Formula & Space group & Theory & Formation enthalpy [eV per atom] & measured \\
\hline
Heusler ScPd$_{2}$Sn & Fm$\bar{3}$m & r²SCAN & -0.89 & - \\
low-temperature LaIr$_{2}$Si$_{2}$ & - & r²SCAN & -1.12 & - \\
CaSc$_{2}$O$_{4}$ & Fd$\bar{3}$m & HSE06 & -3.53 & - \\
ScOs & Pm-3m & r²SCAN & -0.35 & - \\
Ni$_{3}$Si$_{8}$ & Pm$\bar{3}$m & PBEsol & -0.28 & - \\
CuHgAlBr$_{6}$ & C2 & r²SCAN+D4 & -0.81 & - \\
FeCrO3 & R-3 & r²SCAN+U & -2.03 & - \\
BaPbF$_{6}$ & C2/m & r²SCAN & -2.95 & - \\
FeO & C2/c & PBE0 & -1.53 & FeO (Fm-3m): formation enthalpy = -266.7 kJ/mol, or -1.3821 eV/atom (298 K) \\
KSiBH6 & R3m & r²SCAN & -0.25 & - \\
LuBr3 & R-3 & optB86b-vdW & -1.85 & - \\
Zn$_{8}$Ti$_{3}$SnO$_{16}$ & Pm & r²SCAN & -2.17 & - \\